Calculated properties

compound, case, method, remark, thermochemical threshold at 0 K [eV]
gas-phase dissociative ionization e⁻ + InMe2(OtBu) → InMe2 + OtBu⁺ (rearranged) + 2 e⁻, -, ωB97M-V//ωB97X-D3(BJ), not checked against measurements, 9.31
gas-phase dissociative electron attachment e⁻ + CuH(dmap) → Cu(dmap) + H⁻, dmap: 1-dimethylamino-2-propoxo, PBE0-D3(BJ)//ωB97X-D3(BJ), not checked against measurements, 1.79
the gas-phase dissociative electron attachment e⁻ + Zr(CF3)(OMe)3 → Zr(OMe)3⁻ + CF3, -, PBE0-D3(BJ)//ωB97X-D3(BJ), not checked against measurements, 2.87
gas-phase dissociative ionization e⁻ + As(tBu) → As + tBu⁺ + 2 e⁻, -, r²SCAN-D4//ωB97X-D3(BJ), not checked against measurements, 8.72
gas-phase dissociative ionization e⁻ + Rh(Me-amd)(CO) → Rh(CO) + Me-amd⁺ (rearranged) + 2 e⁻, "Me-amd: N,N'-dimethylacetamidinato", B2GP-PLYP-D3(BJ)//ωB97X-D3(BJ), not checked against measurements, 11.46
gas-phase ion-pair formation e⁻ + n-C3F7I → n-C3F7⁺ + I⁻ + e⁻, parent molecule: heptafluoro-1-iodopropane, ωB97M-V//ωB97X-D3(BJ), not checked against measurements, 8.27
electron-impact fragmentation of HfH3(SH) gas into the positive ion HfH3⁺ and the negative ion SH⁻, -, PBE0-D3(BJ)//ωB97X-D3(BJ), not checked against measurements, 9.44
gas-phase ion-pair formation e⁻ + ZnCl(OEt) → Zn(OEt)⁺ + Cl⁻ + e⁻, -, ωB97M-V//ωB97X-D3(BJ), not checked against measurements, 9.08
the gas-phase dissociative ionization e⁻ + RuOBr → RuBr⁺ + O + 2 e⁻, -, CCSD(T)//ωB97X-D3(BJ), not checked against measurements; some of this molecule's thresholds have a large triples correction; a ground state's spin is unsure, 12.80
polar dissociation of an isolated WF(OH) molecule to W(OH)⁺ and F⁻ by electron impact, -, PBE0-D3(BJ)//ωB97X-D3(BJ), not checked against measurements; a ground state's spin is unsure, 10.16
gas-phase dissociative electron attachment e⁻ + Ru(CNMe) → Ru⁻ + CNMe, CNMe: methyl isocyanide, B2GP-PLYP-D3(BJ)//ωB97X-D3(BJ), not checked against measurements; an atom's spin-orbit lowering may be too small, 1.13
gas-phase electron-impact dissociative ionization PtO2 + e⁻ → O⁺ + PtO + 2e⁻, -, PBE0-D3(BJ)//ωB97X-D3(BJ), not checked against measurements, 18.30
MoH4⁻ + H dissociation channel of electron attachment to an isolated MoH5 molecule, -, PBE0-D3(BJ)//ωB97X-D3(BJ), not checked against measurements, 0.81
the gas-phase dissociative electron attachment e⁻ + BH(NMe2) → BH⁻ + NMe2, -, CCSD(T)//ωB97X-D3(BJ), not checked against measurements, 4.44
gas-phase ion-pair formation e⁻ + SiHMe(OEt) → SiHMe⁻ + OEt⁺ (rearranged) + e⁻, -, ωB97M-V//ωB97X-D3(BJ), not checked against measurements, 9.26
gas-phase DEA channel CH2FCF3 + e⁻ → CF3 + CH2F⁻, "parent molecule: 1,1,1,2-tetrafluoroethane", CCSD(T)//ωB97X-D3(BJ), not checked against measurements, 3.99
"process HNiPr2(g) + e⁻ → NiPr2⁺(g, rearranged) + H(g) + 2e⁻", parent molecule: diisopropylamine, ωB97M-V//ωB97X-D3(BJ), -, 9.06
gas-phase electron-impact dissociative ionization LaO(OH) + e⁻ → O⁺ + La(OH) + 2e⁻, -, PBE0-D3(BJ)//ωB97X-D3(BJ), not checked against measurements, 20.90
IrH2F + F⁻ channel of DEA to gaseous IrH2F2, -, CCSD(T)//ωB97X-D3(BJ), not checked against measurements, 0.77
F-atom loss on electron ionization of gaseous CF3NF2 (products: NF2CF2⁺ + F + 2 e⁻), parent molecule: pentafluoromethylamine, ωB97M-V//ωB97X-D3(BJ), -, 14.03
gas-phase dissociative electron attachment e⁻ + SiH2(tBu) → SiH(tBu) + H⁻, -, r²SCAN-D4//ωB97X-D3(BJ), not checked against measurements, 2.40
Lu⁺ + OH⁻ ion-pair channel in electron collisions with gas-phase Lu(OH), -, B2GP-PLYP-D3(BJ)//ωB97X-D3(BJ), not checked against measurements, 9.52
Br-atom loss on electron ionization of gaseous SnH2Br2 (products: SnH2Br⁺ + Br + 2 e⁻), -, B2GP-PLYP-D3(BJ)//ωB97X-D3(BJ), not checked against measurements, 11.00
gas-phase ion-pair formation e⁻ + MoOCl(OtBu) → MoCl(OtBu)⁺ + O⁻ + e⁻, -, ωB97M-V//ωB97X-D3(BJ), not checked against measurements, 12.32